| formula | space group | functional | remark | formation enthalpy [eV/atom] |
|---|---|---|---|---|
| Ni4PtSi3 | R3 | r2SCAN | - | -0.41 |
| Fe6AlPN2 | I-42m | PBE | - | -0.27 |
| orthorhombic MnRbAsO4 | Pnma | PBE+U | - | -2.01 |
| monoclinic NbTi4N5 | C2/m | optB88-vdW | doubtful: it includes the strain energy of another functional's geometry | -1.87 |
| cubic GaAuRb2Cl6 | Fm-3m | PET-MAD-S 1.6 (machine-learned potential) | - | -1.46 |
| rhombohedral CuLi3F6 | R-3 | PBE | - | -2.35 |
| Pb6Ge5Sn | P3m1 | MS2 | doubtful: it includes the strain energy of another functional's geometry | 0.21 |
| rhombohedral SnPbP2 | R3m | PBE+D3(BJ) | - | 0.13 |